Computed values

[optB86b-vdW] trigonal K2NaAg3C6N6 [P-31m], Si_C center, substituted fraction x = 1/12: calculated largest eigenvalue gap in the neighborhood of the Fermi level = 2.314 eV, calculated HOMO-LUMO gap = 2.314 eV
[r²SCAN] CaMnFeGe2 [I-4m2], (100) surface, 7.7 Å film: electron work function = 3.9 eV
[r²SCAN] monoclinic Fe2Pd4Ni5 [C2/m]: density of states within about 0.4 eV of the Fermi energy = 0.765 states/eV per atom, spin polarization P close to the Fermi level = -62.99 %, maximum spin magnetic moment on a single atom = 3.280 Bohr magnetons
[vdW-DF-C09] tetragonal Ir2ZnGa(110) surface [P4/mmm], 10.6 Å thick film (remark: doubtful): density of states within about 0.2 eV of the Fermi energy = 0.507 states/eV per atom
[BEEF-vdW] infinite-layer SrCuO2, Na_Sr center, substituted fraction x = 1/8 (remark: doubtful: it includes the strain energy of another functional's geometry): ΔE_sub = 3.8 eV
[HSE12] alpha-TeVO4 [P21/c]: net magnetization = 0.2 μ_B/atom
[HSEsol] tetragonal Pd4CuNiIn6 [I4/mmm]: volume per atom = 16 Å^3/atom
[WC] hexagonal Zr4InGeN2(11-20) surface [P-6m2], 8.1 Å thick film: calculated energy band gap = 0.0 eV
[optB86b-vdW+U] Y2ZnMnO6 [C2/m], neutral Zn vacancy, 40-atom cell: net spin magnetic moment per cell = 10 Bohr magnetons, maximum spin magnetic moment on a single atom = 3.049 Bohr magnetons
[GGA-PBEsol] orthorhombic Pt2B(010) surface [Pnnm], 13.9 Å thick film: calculated energy band gap = 0.0 eV
[HSE] monoclinic Sc8Se3S4 [C2/m], neutral Vac_Sc center (next to 3 S and 2 Se), periodic cell with 30 atoms: density of states within about 0.4 eV of the Fermi energy = 0.369 states/eV per atom
[BLYP] orthorhombic Ta5AlSi2 [Fmmm], Sn_Al center, substituted fraction x = 1/4: density of states within about 0.4 eV of the Fermi energy = 0.312 states/eV per atom
[GGA-PBEsol] monoclinic Hf2TiGeO8 [P2/m], neutral F_i center, vs. pure elements, 24 atoms/cell: formation energy E_f = 1.3 eV
[AM05] orthorhombic Sc3Te [Cmcm]: formation energy = -0.6 eV atom⁻¹
[DFT-LDA] tetragonal Fe3Pt2Ni(110) surface [P4/mmm], 7.5 Å thick film: net magnetization = 1.7 μ_B/atom
[r²SCAN+rVV10] Co9AgCu2 [C2/m], Au substituting for Cu, 1 in 8 (remark: doubtful: it includes the strain energy of another functional's geometry): ΔE_sub = 0.3 eV